First-principles data

Crystal & Case & Functional & e²qQ/h for ⁶⁹Ga [MHz] & EFG asymmetry parameter η & ∫(ρ↑ − ρ↓) dV over the atom's Voronoi cell [electrons] & Site-projected net spin of p character (PAW sphere) [electrons] \\
\hline
GaN (gallium nitride) & As_N-Li_Ga, charge -1, spin 1/2, about C3v symmetry, nucleus: Ga with 4 N at 1.96 to 1.97 Å, 3.49 Å from the atom with the most spin & hybrid DFT (HSE06) & 5.54 & 0.00 & 0.004 & -0.002 \\